DFT results

With r2SCAN+rVV10//rev-vdW-DF2, we obtain for the reaction CH$_3$C(CH)C(CH$_3$)CHO* + O* → CH$_3$C(C)C(CH$_3$)CHO* + OH* on the Ru(10-15) surface (remark: the same calculation in rev-vdW-DF2 missed its lab check) an activation energy relative to the separately adsorbed reactants of 1.27 eV.
Calculations on TaCl$_5$(ad) + Al(N(CH$_3$)$_2$)3(ad) → TaCl$_4$(ad) + Al(N(CH$_3$)$_2$)3Cl(ad) on Al$_3$Ta(110) (Al-terminated) with rev-vdW-DF2 (remark: this method missed its lab check) yield an activation energy relative to the separately adsorbed reactants of 1.23 eV.
With optB88-vdW//rev-vdW-DF2, we obtain for the reaction cyclo[C(CHCH3)CHCHCHCH]* + O* → cyclo[C(CHCH2)CHCHCHCH]* + OH* on Ir(111) (remark: the same calculation in rev-vdW-DF2 missed its lab check; a lower path, on which other bonds change too, may exist) an activation energy relative to the separately adsorbed reactants of 1.60 eV.
With optB88-vdW//rev-vdW-DF2, we obtain for the reaction SiN(CH3)2* + H* → HN(CH3)2* + Si* on Mo/Si-terminated tetragonal MoSi2(110) (remark: the same calculation in rev-vdW-DF2 missed its lab check) an activation energy relative to the separately adsorbed reactants of 1.43 eV.
With optB88-vdW//rev-vdW-DF2, we obtain for the reaction CH3CHC(O)CCHC* + O* → CH2CHC(O)CCHC* + OH* on Mo(110) (remark: the same calculation in rev-vdW-DF2 missed its lab check) an activation energy relative to the separately adsorbed reactants of 1.44 eV.
With RPBE//rev-vdW-DF2, we obtain for the reaction TiI4* + H* → TiI3* + HI* on Al-terminated Al3Ti(110) (remark: probably too high; only an estimate, as no saddle converged) an activation energy relative to the separately adsorbed reactants of 1.47 eV.
With r2SCAN+rVV10//rev-vdW-DF2, we obtain for the reaction Zn(C2H5)* + H* → Zn* + C2H6* on W(110) (remark: the same calculation in rev-vdW-DF2 missed its lab check; a lower path, on which other bonds change too, may exist) an activation energy relative to the separately adsorbed reactants of 1.57 eV.
With r2SCAN+rVV10//rev-vdW-DF2, we obtain for the reaction Ti(N(CH3)2)* + H* → Ti* + HN(CH3)2* on Si-terminated C49-TiSi2(021) (axes a < c < b) (remark: the same calculation in rev-vdW-DF2 missed its lab check) an activation energy relative to the separately adsorbed reactants of 2.14 eV.